triclinic Nb5 Ta2 Ti4 [P$\bar{1}$], ($\bar{1}$21) facet
functional: DFT-r2SCAN
surface energy γ: 2.14 J/m2

monoclinic F7 K1 O4 Re2 [P2/c], (11$\bar{1}$) facet
functional: r2SCAN+rVV10
surface energy γ: 0.20 J/m2

SnSb2Te3 [P3m1], (01-16) surface
functional: r2SCAN+rVV10
surface energy γ: 0.40 J/m2

MgCu2-type ZrFe$_{2}$, (110) facet
functional: DFT-r2SCAN
surface energy γ: 2.48 J/m2